Si(111) surface with its remaining dangling bonds terminated by H, reaction Cl* + H* → HCl(g) (recombinative desorption) at two neighbouring top atoms (Ge-Cl and Ge-H), lateral cell area of 1.15 nm² / r2SCAN+rVV10 (remark: this method missed its lab check on barriers; a state with two lone dangling bonds may have a lower, spin-polarized form; the saddle may be that of another motion) / activation barrier: 2.22 eV / reverse barrier (from the adsorbed products): 0.03 eV / overall barrier (largest rise from any state to a later one, desorption included): 2.48 eV
amorphous MgSiO3 network, reaction Si-O + H2O → Si-OH + H-O of one molecule with one Si-O bond, single reaction site chosen for low E_product, 1.71 Å bond, first shell of attacked Si: 4 O, of leaving O: 2 Si and 1 Mg, θ at O = 112° and 112° relative to the bond / rev-vdW-DF2 on r2SCAN+rVV10 geometries (remark: barely checked against measurements; a learned potential made the glass; other bonds change too; probably about 0.2 eV too low, to judge by coupled cluster on molecules; the search is unsure in glasses with a metal; includes the molecule's move from another atom, where it may react more easily) / activation barrier (from the molecule's lowest state beside the bond): 2.19 eV
GaN(10-10) surface without adsorbates, reaction HfCl4 → HfCl3* + Cl* (dissociative adsorption), lateral cell area of 0.99 nm² / rev-vdW-DF2//r2SCAN+rVV10 (remark: r2SCAN+rVV10 missed its lab check on barriers) / activation barrier (from the adsorbed state): 0.28 eV / transition-state energy (relative to the separated reactants): -3.14 eV / reverse barrier: 0.03 eV
monolayer MoS2, with one top S in 16 missing, etch step CCl4(g) → CCl3 (near the surface, with no covalent bond to it) + Cl (on 3 Mo) (CCl4 breaking its C-Cl bond), A = 1.40 nm² per surface cell / HSE06-D3(BJ)//r2SCAN+rVV10 (remark: not checked against measurements; the path was followed in a higher electronic state) / activation barrier (from the adsorbed state): 0.48 eV / transition-state energy (relative to the separated reactants): -0.10 eV / reverse barrier: 1.12 eV / overall barrier (largest rise from any state to a later one): 0.48 eV
m-ZrO2(-111) hydroxylated with 4.5 bridging OH nm⁻², reaction C4H9S* + H2 → BuSH + H* at a full inhibitor layer of butanethiol (bound by BuSH + OH* → C4H9S* + H2O; 3.0 per nm²), slab cell with a surface area of 1.33 nm² / ωB97M-V//r2SCAN+rVV10 (remark: r2SCAN+rVV10 missed its lab check on layers' densities and losses; a higher saddle may lie on the way; the reference surface relaxed to a lower form; the surface rearranged as it relaxed) / activation barrier (from the adsorbed state): 0.82 eV / transition-state energy (relative to the separated reactants): 0.70 eV
amorphous SiO2 with a surface OH density of 4.1 nm⁻², etch step (*O)2Si(OH)2 + H2O(g) → (*O)Si(OH)3 + *OH (H2O breaking the Si-O back bond; once the site has reacted with 1 H2O), Si site with initial Si-O bond lengths of 1.62, 1.63, 1.63 and 1.64 Å, cleavage of the 1.63 Å bond, 1.45 nm² surface cell / HSE06-D3(BJ)//r2SCAN+rVV10 with a ωB97M-V cluster correction (remark: r2SCAN+rVV10 missed its lab check on barriers; a higher saddle may lie on the way; one patch of a glass that a learned potential made; one site of one small amorphous model; the surface is metastable, as it has a lower form) / activation barrier (from the adsorbed state): 1.84 eV / transition-state energy (relative to the separated reactants): 1.12 eV / reverse barrier: 1.53 eV
pristine mixed-dimer-terminated InP(001)-2×4, reaction Ga(C2H5)3(g) → Ga(C2H5)2* + C2H5* (dissociative adsorption; Ga(C2H5)2 goes to the P atom and C2H5 to the In atom) at the two atoms of one dimer (bare In and bare P), lateral cell area of 2.77 nm² / RPBE//r2SCAN+rVV10 (remark: r2SCAN+rVV10 missed its lab check on barriers; a lower path may exist) / activation barrier (from the adsorbed state): 0.26 eV / transition-state energy (relative to the separated reactants): 0.27 eV / reverse barrier: 0.72 eV
amorphous TiO2 with 4.1 OH/nm², reaction C4H9S* → C4H8 + S* + H* at a full inhibitor layer of butanethiol (bound by BuSH + OH* → C4H9S* + H2O; 2.7 per nm²), slab cell with a surface area of 1.46 nm² / ωB97M-V//r2SCAN+rVV10 (remark: r2SCAN+rVV10 missed its lab check on layers' densities and losses; one patch of a glass that a learned potential made) / activation barrier: 2.53 eV
β-Si3N4(0001) with a NH2 coverage of 6.0 nm⁻² and a NH coverage of 6.0 nm⁻², etch step (*N)2Si(OH)2 + HCOOH(g) → (*N)Si(OCHO)(OH)2 + *NH (HCOOH breaking the Si-N back bond; once the site has reacted with 1 H2O; the site also has a dative bond to *NH2), A = 1.50 nm² per surface cell / rev-vdW-DF2//r2SCAN+rVV10 (remark: r2SCAN+rVV10 missed its lab check on barriers) / activation barrier (from the adsorbed state): 2.89 eV / transition-state energy (relative to the separated reactants): 2.19 eV / reverse barrier: 3.07 eV
bare W(110) slab, reaction C2H3O2* + H2 → AcOH + H* at a full inhibitor layer of acetic acid (bound by AcOH → C2H3O2* + ½ H2; 7.4 per nm²), slab cell with a surface area of 1.48 nm² / r2SCAN+rVV10 (remark: this method missed its lab check on layers' densities and losses) / activation barrier (from the adsorbed state): 1.66 eV / transition-state energy (relative to the separated reactants): 1.62 eV / largest barrier from a minimum on the path itself: 1.72 eV / reaction energy (from the separated reactants to the adsorbed products): 0.85 eV / reaction energy (from the separated reactants to the separated products): 1.76 eV / desorption energy of the gaseous product: 0.91 eV
bare Mo(110) slab, reaction BuSH → C4H9S* + H* (by C-H scission; BuSH = butanethiol), slab cell with a surface area of 1.12 nm² / r2SCAN+rVV10 (remark: this method missed its lab check on barriers) / activation barrier (from the adsorbed state): 0.66 eV / transition-state energy (relative to the separated reactants): -1.40 eV
Cl-terminated Si(100)-(2×1), one Cl per surface dimer atom, reaction SiCl4 → SiCl3* + Cl* (opening one of the surface's Si-Si bonds), slab cell with a surface area of 1.18 nm² / optB88-vdW//r2SCAN+rVV10 (remark: r2SCAN+rVV10 missed its lab check on barriers) / activation barrier (from the adsorbed state): 3.57 eV / transition-state energy (relative to the separated reactants): 3.18 eV
clean amorphous HfO2 surface, etch step CCl4(g) → CCl3 (near the surface, with no covalent bond to it) + Cl (on 1 Hf), where the CCl3 is held as a cation (CCl4 breaking its C-Cl bond), A = 1.19 nm² per surface cell / RPBE//r2SCAN+rVV10 (remark: not checked against measurements; one patch of a glass that a learned potential made) / activation barrier (from the adsorbed state): 0.38 eV / transition-state energy (relative to the separated reactants): 0.67 eV / reverse barrier: 0.05 eV / overall barrier (largest rise from any state to a later one): 0.67 eV
Cu2O(100) with 5.6 bridging OH per nm² (a model of copper's native oxide), reaction C6H11O* + H2 → C6H12O + H* at a full inhibitor layer of 3-hexyne (bound by hexyne + H* → C6H11*; 2.8 per nm²), 1.43 nm² cell / HSE06-D3(BJ)//r2SCAN+rVV10 (remark: r2SCAN+rVV10 missed its lab check on layers' densities and losses; an unconfirmed saddle) / activation barrier (from the adsorbed state): 1.06 eV / transition-state energy (relative to the separated reactants): 1.01 eV
HfF4(100), ligand transfer F* + GeCl4 → Cl* + GeFCl3, which hands Cl to a top Hf atom (originally bonded to 6 F), 1.52 nm² cell / ωB97M-V//r2SCAN+rVV10 (remark: r2SCAN+rVV10 missed its lab check on barriers) / activation barrier (from the adsorbed state): 0.73 eV / transition-state energy (relative to the separated reactants): 0.07 eV / reverse barrier (from the adsorbed products): 0.50 eV / overall barrier (largest rise from any state to a later one, desorption included): 0.98 eV
O-covered Ru(0001) (1.0 O atoms per nm² on the terrace), etch step *RuO + *O → RuO2(g) (the Ru is an adatom, and takes O from the terrace), A = 1.01 nm² per surface cell / rev-vdW-DF2//r2SCAN+rVV10 (remark: not checked against measurements; a higher saddle may lie on the way; a structure isn't fully relaxed; its electronic state is in doubt; the saddle may be that of another motion) / activation barrier: 0.50 eV / reverse barrier (from the adsorbed products): 0.10 eV
2×1 reconstruction of the clean Ge(001) surface, reaction C2H4(g) → C2H4* (addition to dangling bonds; one C atom bonds to each site) at the two atoms of one dimer (bare Ge and bare Ge), lateral cell area of 2.56 nm² / r2SCAN+rVV10 (remark: this method missed its lab check on barriers) / activation barrier (from the adsorbed state): 0.31 eV / transition-state energy (relative to the separated reactants): -0.44 eV / reverse barrier: 0.99 eV
amorphous Al2O3 with 7.2 OH/nm², reaction FC6H4NH2 → C6H5FN* + H* (by N-H scission), slab cell with a surface area of 1.11 nm² / rev-vdW-DF2//r2SCAN+rVV10 (remark: r2SCAN+rVV10 missed its lab check on barriers; one patch of a glass that a learned potential made; the slab has a lower form) / activation barrier (from the adsorbed state): 1.13 eV / transition-state energy (relative to the separated reactants): -0.17 eV
H-saturated 4H-SiC(000-1) with single-bilayer steps, reaction SiH2Cl2(g) + H* → SiH2Cl* + HCl(g) (exchange with a surface group; the two bonds swap partners) at a surface Si atom at a step's edge, lateral cell area of 2.62 nm² / HSE06-D3(BJ)//r2SCAN+rVV10 (remark: not checked against measurements; a higher saddle may lie on the way) / activation barrier (from the adsorbed state): 2.45 eV / transition-state energy (relative to the separated reactants): 1.92 eV / reverse barrier (from the adsorbed products): 1.55 eV / overall barrier (largest rise from any state to a later one, desorption included): 2.45 eV
bare Co(0001), reaction MoCl3* → MoCl2* + Cl* (further dissociation; following MoCl5 → MoCl4* + Cl* and then MoCl4* → MoCl3* + Cl*; the grafted Mo is bonded to five Co of the surface), 0.84 nm² cell / RPBE//r2SCAN+rVV10 (remark: not checked against measurements; the reference surface isn't in its lowest form) / activation barrier (from the start of the path): 0.13 eV / reverse barrier: 0.09 eV
amorphous MoO3 with 4.1 OH per nm² (a model of molybdenum's native oxide), reaction Hf(NMe2)4 → Hf(NMe2)3* + NMe2* (Hf(NMe2)4 = tetrakis(dimethylamido)hafnium) at a full inhibitor layer of (dimethylamino)trimethylsilane (bound by SiMe3(NMe2) + H* → SiC3H9* + C2H7N; 2.7 per nm²), less one molecule per cell,, 1.46 nm² cell / optB88-vdW//r2SCAN+rVV10 (remark: not checked against measurements; from a constrained structure, not a true saddle; its electronic state is in doubt; one patch of a glass that a learned potential made) / activation barrier (from the adsorbed state): 1.14 eV
bare Cu(111), reaction Ta(NMe2)5 → Ta(NMe2)4* + NMe2* (Ta(NMe2)5 = pentakis(dimethylamido)tantalum), 0.88 nm² cell / r2SCAN+rVV10 (remark: this method missed its lab check on barriers; crowded by its periodic images) / activation barrier (from the adsorbed state): 1.23 eV / transition-state energy (relative to the separated reactants): -0.10 eV
model native oxide of W: a-WO3, 4.1 OH nm⁻², reaction Ru(PhEt)(Et-chd) → C16H21Ru* + H* (by C-H scission; Ru(PhEt)(Et-chd) = (1-ethyl-1,4-cyclohexadiene)(ethylbenzene)ruthenium), slab cell with a surface area of 1.46 nm² / HSE06-D3(BJ)//r2SCAN+rVV10 (remark: r2SCAN+rVV10 missed its lab check on barriers; a lower path may exist; an electron probably moves on adsorption; crowded by its periodic images; its electronic state is in doubt; may be too low, as electrons probably enter the slab's coarsely sampled conduction band; one patch of a glass that a learned potential made; the adsorbed molecule is an ion; the path was followed in a higher electronic state) / activation barrier (from the adsorbed state): 1.34 eV